DFT results

DFT-LDA predicts that Ag1 As1 Cs2 (space group Cmcm) has a directional harmonic mean hole mass ⟨1/mh*⟩⁻¹ of 1.019 m0.